Within HSE06 hybrid DFT, the chlorine–hydrogen complex (Cl_{S}–H_{i}) in 2H-MoS2 (2H, expt. lattice constants, q = -1, Cs defect symmetry) is found to have a mean distance from H to 2 Mo neighbours (for the defect's H, 72-site cell, one k-point) of 1.812 Å.